According to HSE06, neutral antisite Se on the Te sublattice (Se_Te) (site 1 of 3) in a sheet of InGa₅Te₃Se₃ (supercell size: 36 atoms) has an ionization energy of 5.84 eV.

At the r²SCAN level, the (1 0 0) surface of orthorhombic Ba₂CdP₂ (space group No. 36) (6.7 Å thick) shows a mean nearest-neighbour distance of 2.776 Å, a slab thickness d between the centres of the outermost atoms of 6.179 Å and a min. internuclear distance of 2.458 Å.

At the GGA-PBEsol level, neutral antisite Ge on the Si sublattice (Ge_Si) (site 1 of 4) in orthorhombic Sn₃Si₄Ge₇ (space group No. 44) (supercell size: 28 atoms) shows a density of states N(E) averaged over approximately E_F ± 0.4 eV of 0.073 states/eV per atom.

According to r²SCAN, tetragonal TaNbMoMn (space group No. 99) has a density of states N(E) averaged over approximately E_F ± 0.4 eV of 0.624 states/eV per atom.

At the r²SCAN level, tetragonal ordered MgSn₀.₅Si₀.₅As₂ (space group No. 82) shows a direction-averaged hole mass m_h (harmonic mean) of 0.299 m_e.

At the r2SCAN+SOC level, a neutral N interstitial in IrAg2Zn5 (space group C2/m) (32-atom cell) shows a density of states N(E) averaged over approximately E_F ± 0.4 eV of 0.267 states/eV per atom.

According to r²SCAN, tetragonal ZrTiCoPd (space group No. 99) has a density of states N(E) averaged over approximately E_F ± 0.2 eV of 0.838 states/eV per atom and a ⟨v_F⟩ of 2.931 10⁵ m/s.

According to r²SCAN, the (0 1 0) surface of monoclinic Sr₂SbSnP (space group No. 11) (4.4 Å thick) has an electron affinity of 3.34 eV.

According to GGA-PBEsol, neutral antisite Sc on the Zn sublattice (Sc_Zn) in tetragonal Sc₂Zn₂Sn (space group No. 127) (30-site supercell, all Δμ = 0 relative to the elemental phases) has a ΔE_f of 1.69 eV.

According to GGA-PBEsol, the (0 1 0) surface of orthorhombic Sc₃Ru₂Co (space group No. 65) (13.3 Å thick) has a density of states N(E) averaged over approximately E_F ± 0.2 eV of 0.779 states/eV per atom.

According to HSE03, neutral antisite Cu on the Si sublattice (Cu_Si) in tetragonal CaCu₆Si₂ (space group No. 123) (supercell size: 36 atoms) has a density of states N(E) averaged over approximately E_F ± 0.4 eV of 0.287 states/eV per atom.

At the GGA-PBEsol level, orthorhombic Ni₄Cu₂Ag₂InSn₃ (space group No. 44) shows a density of states N(E) averaged over approximately E_F ± 0.4 eV of 0.495 states/eV per atom and a Ni₂CuAgIn₂–Ni₂CuAgSn₂ mixing energy (Amm2 endmembers as reference) of -10.37 meV per atom.

According to MS0, MgTiTa (space group P4/nmm) (remark: doubtful: it includes the strain energy of another functional's geometry) has a formation energy per atom of 0.07 eV atom⁻¹.

At the DD-RSH-CAM level, Cd on the Hg site (Cd_Hg) in tetragonal ordered Hg₀.₅Zn₀.₅S (space group No. 115) (1 in every 8 substituted) shows a calculated maximum gap around the Fermi energy of 1.974 eV and a calculated energy gap between occupied and unoccupied states of 1.974 eV.

According to HSE06, a (010) thin film of Ba₄Ag₂N (ca. 12 Å thick, in the ordered crystal's own setting, outermost Ba sites occupied by Sr) has an electron work function of 2.41 eV.

At the r2SCAN+D3(BJ)-ATM level, monoclinic Y₃Sc₇ (space group No. 12) (remark: doubtful: it includes the strain energy of another functional's geometry) shows a formation energy per atom of 0.08 eV atom⁻¹.

According to r2SCAN+rVV10, LiCuRuBr6 (space group R3) has a magnetic moment per atom of 0.22 μ_B/atom.

At the vdW-DF3-opt2 level, P on the Ge site (P_Ge) (site 1 of 6) in monoclinic ordered Sn₀.₂Ge₀.₆Si₀.₂ (space group No. 8) (1 in every 18 substituted) (remark: doubtful: it includes the strain energy of another functional's geometry) shows an energy of substitution of 0.34 eV.

At the HSE06 level, monoclinic V₂Pd₅ (space group No. 15) shows a density of states N(E) averaged over approximately E_F ± 0.4 eV of 0.464 states/eV per atom, a degree of spin polarisation around E_F of 18.38 % and a largest local magnetic moment (spin contribution) of 1.963 μ_B.

According to HSE06+D3(BJ), monoclinic TaMo₄S₁₀ (space group No. 8) has a density of states N(E) averaged over approximately E_F ± 0.4 eV of 0.160 states/eV per atom.

According to r²SCAN, the (0 1 0) surface of monoclinic Ba₂GeO₂Te₂ (space group No. 11) (9.6 Å thick) has an ionization energy of 5.09 eV.

According to vdW-DF-cx, monoclinic FeNb₂S₆ (space group No. 8) has a formation energy per atom of -1.11 eV atom⁻¹.

According to HISS, the (101) surface of Sr6Sb3O2 (space group I4/mmm) (14.6 Å film) (remark: doubtful: it includes the strain energy of another functional's geometry) has a surface energy γ of 0.54 J/m^2.

According to HSE12s, TiFeP (space group Pnma) has a density of states N(E) averaged over approximately E_F ± 0.4 eV of 0.511 states/eV per atom.

At the HSE06 level, the (0 1 0) surface of orthorhombic YScInN₃ (space group No. 59) (11.8 Å thick) shows a calculated energy gap of 2.19 eV.

According to HSE06, tetragonal SrLaF₅ (space group No. 123) has a length of lattice vector a of 4.051 Å, a cell length c of 6.209 Å, a crystallographic density D_x of 5.240 g/cm^3, a mean nearest-neighbour distance of 2.495 Å and a Sr–neighbour distance averaged over the 12 closest atoms of 2.761 Å.

According to r2SCAN+SOC, a neutral missing Ir atom (V_Ir) in rhombohedral IrPd₃Al₄ (space group No. 146) (32-site supercell, all Δμ = 0 relative to the elemental phases) has a ΔE_f of 2.27 eV.

At the WC level, trigonal Ba₆Pt₂Au (space group No. 162) shows a density of states N(E) averaged over approximately E_F ± 0.2 eV of 0.562 states/eV per atom.

According to GGA-PBEsol, the (1 1 0) surface of L21 MnFe₂Al (6.0 Å thick) (remark: not the ground state) has a surface energy γ of 2.94 J/m^2.

According to LAK, W on the vanadium site (W_V) in wolframite-type indium vanadate (space group No. 13) (1 in every 4 substituted) (remark: doubtful: it includes the strain energy of another functional's geometry) has an energy of substitution of 0.28 eV.

At the MACE-MPA-0 (machine-learned potential) level, the (112̄0) surface of hexagonal TiTaAlN (space group No. 187) (7.5 Å thick) shows a surface energy γ of 2.07 J/m^2.

At the HSE06 level, Te substituting for Br (next to 1 Fe) in Cs3FeBr5 (space group I4/mcm) (1 in 20) shows a calculated maximum gap around the Fermi energy of 2.373 eV, a calculated energy gap between occupied and unoccupied states of 2.373 eV, a total spin magnetic moment of the cell of 17 μ_B and a largest local magnetic moment (spin contribution) of 3.850 μ_B.